| compound | system | method | remark | result |
|---|---|---|---|---|
| amorphous SiO2 with 4.1 OH per nm² | reaction O-H* + Hf(MeCp)2Me(OMe) → O-Hf(MeCp)2Me* + MeOH (Hf(MeCp)2Me(OMe) = methoxo(methyl)bis(methylcyclopentadienyl)hafnium) at a full inhibitor layer of bis(dimethylamino)dimethylsilane (bound by SiMe2(NMe2)2 + H* → SiC4H12N* + C2H7N; 2.1 per nm²), less one molecule per cell,, 1.45 nm² cell, gas at 10 Pa | transition-state theory on r2SCAN+rVV10 | not checked against measurements; one patch of a glass that a learned potential made; the reference layer relaxed to a lower form; the slab has a lower form; with estimated vibrations | Arrhenius activation energy of the reaction from the adsorbed state (250 °C) 0.71 eV; log10 of the prefactor of the reaction from the adsorbed state in s⁻¹ (250 °C) 11.2; log10 of the rate constant of the reaction from the adsorbed state in s⁻¹ (250 °C) 4.3; log10 of the reverse rate constant in s⁻¹ (250 °C) 11.4; log10 of the reaction probability per collision (250 °C) -6.5 |
| amorphous Si<sub>3</sub>N<sub>4</sub>, surface groups: 4.3 NH<sub>2</sub>/nm² + 4.3 NH/nm² | reaction N-H* + SiMe2(C2H4CF3)(NMe2) → N-SiMe2(C2H4CF3)* + HNMe2 (SiMe2(C2H4CF3)(NMe2) = (dimethylamino)dimethyl(3,3,3-trifluoropropyl)silane), 1.16 nm² cell, gas at 10 Pa | transition-state theory on r2SCAN+rVV10 | this method missed its lab check on sticking probabilities; its edge-sharing tetrahedra may be unusually reactive; one patch of a glass that a learned potential made; the slab has a lower form | Arrhenius activation energy of the reaction from the adsorbed state (250 °C) 1.39 eV; log10 of the prefactor of the reaction from the adsorbed state in s⁻¹ (250 °C) 11.0; log10 of the rate constant of the reaction from the adsorbed state in s⁻¹ (250 °C) -2.4; log10 of the reverse rate constant in s⁻¹ (250 °C) -3.5; log10 of the reaction probability per collision (250 °C) -13.6 |
| OH-terminated amorphous HfO<sub>2</sub> (6.7 OH nm⁻²) | reaction HfCl4 → HfCl3* + Cl* at a full inhibitor layer of (dimethylamino)trimethylsilane (bound by SiMe3(NMe2) + H* → SiC3H9* + C2H7N; 2.5 per nm²), less one molecule per cell,, 1.19 nm² cell, gas at 10 Pa | transition-state theory on optB88-vdW//r2SCAN+rVV10 | not checked against measurements; an unconfirmed saddle; one patch of a glass that a learned potential made; with estimated vibrations | Arrhenius activation energy of the reaction from the adsorbed state (250 °C) 1.03 eV; log10 of the rate constant of the reaction from the adsorbed state in s⁻¹ (250 °C) 2.7; log10 of the forward rate per site in s⁻¹, ignoring the reverse reaction (250 °C) 2.7 |
| clean ruthenium (0001) surface | reaction Ru(chd)(CO)3 → Ru(chd)(CO)2* + CO* (Ru(chd)(CO)3 = tricarbonyl(1,3-cyclohexadiene)ruthenium) at a full inhibitor layer of pyridine (bound by pyridine → pyridine*; 2.5 per nm²), 1.57 nm² cell, gas at 10 Pa | transition-state theory on rev-vdW-DF2//r2SCAN+rVV10 | not checked against measurements; from a constrained structure, not a true saddle; the inhibitors move aside, over an unknown barrier; the rate leaves out the wait in a deeper state, so may be far too fast; the top may be a constrained point on the way into the layer; with estimated vibrations | Arrhenius activation energy of the reaction from the adsorbed state (250 °C) 1.28 eV; log10 of the rate constant of the reaction from the adsorbed state in s⁻¹ (250 °C) -1.7; log10 of the reverse rate constant in s⁻¹ (250 °C) -13.8; log10 of the reaction probability per collision (250 °C) -15.4 |